First-principles data

[DD-PBE0] substitutional F at the O site in a-InGaZnO with In:Ga:Zn = 1:3:2, O site coordinated by one Ga (1.85 Å), two In (2.06, 2.12 Å) and one Zn (2.47 Å) in the pristine host (remark: a learned potential made the glass; not checked against measurements; one site in one model; it settled at another place or with other bonds): Fermi level, counted upwards from the conduction band minimum, at which the ion takes two electrons and parts into a neutral O vacancy and a distant ion (charge +1) = -0.13 eV
[rev-vdW-DF2] HN(CH3)2 on the Al-terminated (110) surface of D0₂₃ ZrAl3: shortest bond from adsorbate N to surface Al = 2.09 Å, C-N bond length within the adsorbate = 1.48 Å
[r2SCAN meta-GGA] tetragonal (P42/nmc) ZrO2, clamped to the polar phase's (101) plane at +1% biaxial strain, in its own lowest orientation (remark: the same calculation in r2SCAN+rVV10 missed its lab check): energy relative to the polar Pca21 film = 27.1 meV per formula unit
[ωB97X-D3(BJ)] the gas-phase oxidative addition IrCl(CO)2 + CH3OH → IrH(CH3O)Cl(CO)2: Hirshfeld charge on the Ir in the product = 0.25 e
[r2SCAN molecular dynamics] monoclinic HfO2(-111), initially bare, with O replaced by 2 Cl at 0.8 per nm², recoil ejection of Hf from the surface, kick along the outward normal to the Hf atom, which has 5 Hf-O and 2 Hf-Cl bonds to the surface and lies 1.77 Å below the highest atom, 1.31 nm² cell at 0 K, one trajectory after a recoil of 25.53 eV, the departing fragment being the kicked atoms with any ligands that hung on them, less any that have broken away: rise of the departing fragment (at 9.94 fs) = 0.52 Å, rise of the departing fragment (at 21 fs) = 1.05 Å, rise of the departing fragment (at 33.33 fs) = 1.58 Å, rise of the departing fragment (at 44.9 fs) = 2.02 Å, rise of the departing fragment (at 61.12 fs) = 2.55 Å, rise of the departing fragment (at 80.46 fs) = 3.02 Å
[r2SCAN meta-GGA] Ni at the fcc Cu Σ17(410)[001] symmetric tilt grain boundary, one solute per 0.79 nm² of boundary area (remark: not checked against measurements): free-surface segregation energy from a substitutional site in bulk Cu (negative if bound) (solute at its most stable site on either fracture surface) = 0.00 eV
[RPBE//rev-vdW-DF2] reaction Ni(CH3CH(CH2)CH3)Cl* → NiCl* + CH3CH(CH2)CH3* on Al-terminated NiAl(100) (remark: the saddle has no imaginary mode on a rigid slab): activation barrier from the adsorbed reactant = 0.39 eV
[ωB97M-V/C-PCM//B3LYP-D4] acid hydrolysis of the Si–O bond in the SiO2 cluster model SiF3-OSiH3 by aqueous H3O⁺, 4 additional explicit water molecules, 1 M etchant, associative mechanism (remark: this method missed its lab check; the change with temperature is unreliable; probably too high, as the hydronium must stay beside the bond): log10 of the Eyring rate per bond in s⁻¹ (80 °C, 1 mol/L of etchant) = 1.2, log10 of the Eyring rate per bond in s⁻¹ (160 °C, 1 mol/L of etchant) = 1.6
[binary-encounter-Bethe (BEB) theory on G0W0 levels//ωB97X-D3(BJ)] gaseous ScCl3(thf), name: trichloro(tetrahydrofuran)scandium (remark: not checked against measurements): peak total electron-impact ionization cross section = 25.7 Å², electron energy at the peak of the ionization cross section = 73 eV
[HSE06 hybrid DFT] P vacancy (V_P) near the heterojunction of pseudomorphic In0.5Ga0.5P with GaAs(001), 6.3 Å into In0.5Ga0.5P from interface 1, local environment 2 Ga + 2 In (remark: one site in one model; this method missed its lab check): effective correlation energy U (charge 0) = -0.01 eV, effective correlation energy U (charge -1) = 0.52 eV
[r2SCAN+rVV10//rev-vdW-DF2] the reaction SiHCl3* → SiCl3* + H* on Si-terminated tetragonal MoSi2(112) precovered with 8.1 Cl per nm², 1.24 nm² cell (remark: the same calculation in rev-vdW-DF2 missed its lab check on clean surfaces' barriers; the surface itself rearranges; the layer has a lower arrangement that the search missed; the layer rearranges into a higher form than its reference, and a lower one may exist; may include a further rebuilding of the surface): activation barrier from the adsorbed reactant = 2.48 eV
[HSE06 on r2SCAN geometries] amorphous In-Zn oxide (In:Zn = 1:5), Zn atom (bonded to 4 O; 2.91 Å from the defect) at interstitial H (charge -1; as H on metal; nearest metals In at 1.8 Å, Zn at 2.7 Å, In at 2.8 Å, Zn at 2.9 Å and Zn at 2.9 Å) (remark: such values missed their lab check; a learned potential made the glass; usually not the lowest form at this charge; includes a lasting rearrangement of the glass): quadrupole coupling C_Q of ⁶⁷Zn = 7.6 MHz
[DD-r2SCAN] anatase (TiO2), substitutional Fe impurity at the Ti site, net spin moment: 3 μB for charge +1, 4 μB for charge 0 (remark: the same atoms are lower as another defect): mass-weighted displacement ΔQ between the charge states (+1/0) = 1.42 amu^½ Å, largest displacement of an atom between the charge states (+1/0) = 0.11 Å
[r2SCAN meta-GGA] diamond-cubic Ge [Fd-3m], Pt on Ge's site, in its lowest form at each charge (remark: the spin is unsure): relaxation volume (charge -1, Fermi level at the valence band top) = 0.2 Å³, relaxation volume (charge -1, Fermi level at the conduction band bottom) = -7.3 Å³, slope of the formation energy with tensile biaxial strain in the (001) plane (charge -1, Fermi level at the valence band top, minimum over orientations) = -102 meV/%, slope of the formation energy with tensile biaxial strain in the (001) plane (charge -1, Fermi level at the valence band top, maximum over orientations) = 50 meV/%, slope of the formation energy with tensile strain under uniaxial stress along [110] (charge -1, Fermi level at the valence band top, minimum over orientations) = -92 meV/%, slope of the formation energy with tensile strain under uniaxial stress along [110] (charge -1, Fermi level at the valence band top, maximum over orientations) = 24 meV/%
[ωB97M-V/C-PCM//B3LYP-D4] the aqueous cleavage of the Ge-Ge bond of Ge(GeH3)2(OH)-GeH3 (a cluster model of germanium) by F⁻ with NH4⁺, 3 further explicit waters, etchant at 1 mol/L, its parts already together, direct path with no adduct (remark: this method missed its lab check): Gibbs energy of the reactant complex relative to the separated reactants (25 °C) = 34.0 kJ/mol, Gibbs energy of the intermediate relative to the separated reactants (with the bond broken and a new group on the center, 25 °C) = 113.7 kJ/mol, Gibbs energy of the second transition state relative to the separated reactants (H transfer, 25 °C) = 129.5 kJ/mol, Gibbs energy of the product complex relative to the separated reactants (25 °C) = 37.7 kJ/mol
[LAK on r2SCAN geometries] non-crystalline In-Zn oxide of metal composition In:Zn = 1:1, hydroxyl's H at interstitial H (charge +1) (remark: such values missed their lab check, which had only other elements; a learned potential made the glass; some sites aren't minima in HSE06; some sites include a lasting rearrangement of the glass): size of the quadrupole coupling C_Q of ²H (mean over 28 sites) = 0.213 MHz, size of the quadrupole coupling C_Q of ²H (lowest of 28 sites) = 0.081 MHz, size of the quadrupole coupling C_Q of ²H (highest of 28 sites) = 0.295 MHz, scatter (1σ) of the size of the quadrupole coupling C_Q of ²H (over 28 sites) = 0.058 MHz, size of the quadrupole coupling C_Q of ²H (mean over the 9 sites where its O is bonded to 2 In and 1 Zn) = 0.203 MHz, size of the quadrupole coupling C_Q of ²H (mean over the 8 sites where its O is bonded to 3 In) = 0.210 MHz
[r2SCAN meta-GGA] an N vacancy near the interface of HfO2 on GaN(0001), 6.2 Å into the GaN from interface 2, the N face, (000-1), of GaN against HfO2, total charge +2, reaction: H in the N vacancy → the vacancy + H on a nearby anion (remark: one path at one site in one model; an end point may not be fully relaxed; a higher saddle may be missing; the products have a lower arrangement; not checked against measurements): reverse barrier = 0.80 eV
[r2SCAN meta-GGA] amorphous In-Ga-Zn oxide (In:Ga:Zn = 1:2:1), O atom (bonded to 2 In and 1 Ga at 1.83 to 2.12 Å), defect-free, quenched sample 7 (remark: such values missed their lab check; a learned potential made the glass): quadrupole coupling C_Q of ¹⁷O = 5.02 MHz, field-gradient asymmetry η = 0.44
[r2SCAN+rVV10 + harmonic transition-state theory on rescaled r2SCAN geometries and vibrations] Ru2Al3 [I4/mmm, #139], migration of the S interstitial, direction of highest diffusivity, in the (001) plane, exposed to S2 at 1 bar, treated as a dilute solid solution with no compound precipitation (remark: not checked against measurements): log10 of the permeability in atoms/(m s) (100 °C) = -36.0, log10 of the permeability in atoms/(m s) (400 °C) = -12.5, log10 of the permeability in atoms/(m s) (800 °C) = -1.5
[TASK on r2SCAN geometries] BP (F-43m) with Sn on 3.12% of the B sites (1.3×10²¹ cm⁻³), periodic array of neutral dopants, at the undoped r2SCAN lattice, no spin-orbit coupling (remark: the same calculation in HSE06 missed its lab check): Fermi level above the valence band edge = 1.599 eV, optical effective mass of the electrons = 0.386 m_e, unscreened plasma energy = 2.19 eV
[r2SCAN meta-GGA] amorphous InGaZnO_x (In/Ga/Zn molar ratio 2/1/3), In atom (bonded to 5 O; to 6 O without the defect; 2.54 Å from the defect) at an O vacancy (charge 0; the missing O was bonded to 3 In and 1 Zn; nearest metals In at 1.9 Å, Zn at 2.3 Å, In at 2.4 Å, In at 2.5 Å and Zn at 2.8 Å) (remark: such values missed their lab check, which had only other elements; a learned potential made the glass; it may ionize in a larger cell): quadrupole coupling C_Q of ¹¹⁵In = 239 MHz, field-gradient asymmetry η = 0.63
[optB88-vdW on rev-vdW-DF2 geometries] bare (0001) surface of θ-TaN ending in an Ta layer, ordered monolayer of the carboxylic acid C5H10O2 (R-COOH → RCOO* + ½ H2, R = butyl), 5.38 molecules/nm², 2 per cell (remark: this kind of calculation missed its lab check; such changes were mostly too negative; noisy by about 0.05 eV; a carboxylate has bent over, and binds through its carbon too): change in work function on coating = -1.66 eV
[rev-vdW-DF2] fluorinated wurtzite ZnO(0001), with 5.6 bridging F per nm², band of the symmetric Zn-F stretch of F bonded to three Zn (6 modes per cell), in-plane cell area of 1.1 nm² (remark: such values missed their lab check in r2SCAN+rVV10; the slab has an unscreened polarization field; less sure, as it couples to atoms that were held): harmonic wavenumber (intensity-weighted mean) = 353 cm-1
[rev-vdW-DF2 on r2SCAN+rVV10 geometries] Hf2Si2O5N2 (amorphous), reaction Si-N + HCl → Si-Cl + H-N of one molecule with one Si-N bond, one reaction site chosen for its low-lying saddle point, scissile bond 1.7 Å, target Si with a first shell of 3 O and 1 N, leaving N with 2 Si and 2 Hf at 88°, 121° and 142° to the scissile bond (remark: barely checked against measurements; a learned potential made the glass; probably about 0.2 eV too low, to judge by coupled cluster on molecules; the search is unsure in glasses with a metal; the highest of 2 saddles; the attacked bond doesn't fully break): transition-state energy (relative to the free gas and the empty glass) = 0.90 eV